First-principles data

| crystal | space group | case | theory | remark | result |
|---|---|---|---|---|---|
| Cr₂NiB₂ | Immm | - | r2SCAN | - | lattice constant a 3.028 Å; lattice constant b 4.349 Å; lattice constant c 6.583 Å |
| TaNb₂W₃(110) surface | P4/mmm | 6.8 Å thick | optPBE-vdW | - | work function 4.83 eV |
| KPdH | Cmcm | neutral K monovacancy, cell size N_atoms = 36 | r2SCAN+D3(BJ)-ATM | doubtful | net spin moment of the cell 0.237 μB; largest spin moment on one atom 0.088 μB |
| Cu₂MnSiSe₄ | Pmn2₁ | Bi-for-Si substitution, 1 out of 4 | rVV10+U | - | net spin moment of the cell 19 μB; largest spin moment on one atom 4.508 μB |
| Sr₃RhN₃(0001) surface | P6₃/m | 7.9 Å thick | HSE06 | - | density of states within about 0.2 eV of the Fermi level 0.737 states/eV per atom |
| ScZrTiAl | P4/nmm | - | PBEsol | - | density of states within about 0.4 eV of the Fermi level 1.008 states/eV per atom |
| AuCrTe₂(11-20) surface | R-3m | 5.9 Å thick | PBEsol | - | net moment 0.75 μB/atom |
| IrCu₂O₅ | C2/c | Se-for-O substitution (2-fold site), 1 out of 30 | r2SCAN | - | substitution energy 3.16 eV |
| BaLa₂SnO₆(001) surface | P2₁/c | 17.4 Å thick | r2SCAN | - | surface energy 1.23 J/m2 |
| BaLaNi2As2 | P-3m1 | Pb substituting for As, 1 in 8 | AM05 | doubtful: it includes the strain energy of another functional's geometry | substitution energy 2.21 eV |
| LaPd₅Ag₂ | I4/mmm | - | r2SCAN | - | energy of formation -0.45 eV/atom |
| Sr₂PtZn | Amm2 | - | PET-MAD-S 1.6 (machine-learned potential) | - | energy of formation -0.66 eV/atom |
| quadruple perovskite SrFe₄Cu₃O₁₂ | - | neutral Fe monovacancy, cell size N_atoms = 40 | HSEsol | - | net spin moment of the cell 22.07 μB; largest spin moment on one atom 4.054 μB |
| Ti₂CoCu | P4mm | - | r2SCAN | - | density of states within about 0.2 eV of the Fermi level 0.874 states/eV per atom; mean Fermi velocity 2.330 10⁵ m/s; spin polarisation near the Fermi level -33.62 %; largest spin moment on one atom 1.453 μB |
| CaPd₆Cu₆ | C2/m | neutral Pd monovacancy (site 1 of 3), 26-atom supercell, referenced to the pure elements | SevenNet-l3i5 (machine-learned potential) | - | defect formation energy 1.03 eV |
| HfZr₄Zn₃ | P4/mmm | - | PBEsol | - | density of states within about 0.4 eV of the Fermi level 0.823 states/eV per atom |
| Mg₂NiGa₃(010) surface | Cmcm | 4.2 Å thick | HSE12 | - | work function 3.89 eV |
| BaY₃Ru(001) surface | Pmma | 13.3 Å thick | r2SCAN+SOC | - | work function 2.75 eV |
| Rh12CoNi3 | P4/mmm | Ir substituting for Rh (site 1 of 5), 8.33% Ir | r2SCAN+rVV10 | - | density of states within about 0.4 eV of the Fermi level 1.096 states/eV per atom; spin polarisation near the Fermi level -19.76 %; largest spin moment on one atom 2.102 μB |
| BaPd₃Ga₄ | P4/mmm | neutral Ba monovacancy, cell size N_atoms = 32 | SOGGA | - | density of states within about 0.4 eV of the Fermi level 0.478 states/eV per atom |
| Mn₂TiS₄(010) surface | Cm | 4.8 Å thick | r2SCAN | doubtful | surface energy 0.64 J/m2 |
| Li₂In₂STe₃ | C2 | neutral In monovacancy, cell size N_atoms = 32 | HSE06 | - | mean outward shift of the defect site's first shell of neighbours -0.073 Å; largest shift of a host atom 1.032 Å |
| WSTe | Imm2 | atomically thin sheet, 2 layers thick | r2SCAN+D3(BJ) | - | ionization energy 4.92 eV |
| CaAlSi | I4₁md | Sb-for-Si substitution, 1 out of 10 | r2SCAN+SOC | - | density of states within about 0.4 eV of the Fermi level 0.305 states/eV per atom |
| Y₃Ni₂Au₂ | P-1 | - | HSE06 | - | volume 21.1 Å³/atom |
| TiRu₂Al(110) surface | P4/mmm | 8.5 Å thick | LDA | - | computed band gap 0.00 eV |
| La₁₂InSn₃ | P4/mmm | neutral interstitial O atom, cell size N_atoms = 32 | r2SCAN+D3(BJ) | - | density of states within about 0.4 eV of the Fermi level 1.115 states/eV per atom |
| Ca₂Ir₂GaSi | P4mm | neutral Si-on-Ga antisite defect, 24-atom supercell, referenced to the pure elements | r2SCAN+SOC | - | defect formation energy -0.52 eV |
| Ti₂NbMn₃ | P4/mmm | neutral Mn monovacancy (next to 4 Nb and 4 Ti), cell size N_atoms = 24 | PBEsol+DMFT | - | largest lasting moment of a d shell in the paramagnet 1.772 μB; largest instantaneous moment of a d shell 2.580 μB |
| V4GaGeC2 | P-6m2 | (11-20) surface, 5.9 Å film | r2SCAN | - | work function 4.05 eV |
| La₃Ni₄Ga₂(010) surface | C2/m | 6.3 Å thick | HSE06 | doubtful: it includes the strain energy of another functional's geometry | surface energy 1.21 J/m2 |
| CaLaZnIn | - | thin film exposing the (110) face, thickness ~8 Å, Ba replacing the outermost Ca atoms | r2SCAN | - | work function 2.60 eV |